| compound | system | functional | result |
|---|---|---|---|
| first intermediate (INT1) of the WO2(OH)-OWO2OH + H2PO4⁻ reaction in water (W–O bond cleavage, cluster model of WO3) | 3 further explicit waters, etchant at 1 mol/L, a path on which the metal first binds the new group; at this point: with the bond whole and a new group other than water on the metal | B3LYP-D4/C-PCM | length of the W–O bond to the leaving group 2.124 Å |
| second intermediate in the aqueous cleavage of the W-O bond of WO2(OH)-OWO2OH (a cluster model of WO3) by F⁻ | 4 further explicit waters, etchant at 1 mol/L, a path on which the metal first binds the new group; at this point: with the bond whole and a new group other than water on the metal | B3LYP-D4/C-PCM | length of the W–O bond to the leaving group 2.174 Å; W–F bond distance (new bond) 1.958 Å; angle between the newly formed bond and the leaving-group bond 79 degrees |
| hydrolytic transition state of the W-O bond of cluster WO2(OH)-OWO2OH (WO3 model) in water | 1 further explicit water, in pure water, hydrolysis; at this point: W-O breaks | B3LYP-D4/C-PCM | length of the W–O bond to the leaving group 2.684 Å; imag. freq. (abs. value) 67 cm^-1 |